DFT results

Q: What does r²SCAN give for CaPtGeSi2 in I4mm?
A: The lattice parameter a is 4.285 Å, the lattice parameter c is 9.995 Å, the crystallographic density D<sub>x</sub> is 6.587 g/cm^3, the nearest-neighbor distance averaged over all atoms is 2.568 Å and the shortest interatomic distance is 2.396 Å.

Task: estimate the PBEsol+SOC result for a (110)-oriented UAu<sub>2</sub>Al<sub>2</sub> surface in #67 (4.3 Å thick) (remark: not the ground state).
Answer: E<sub>vac</sub> − E<sub>F</sub> 4.23 eV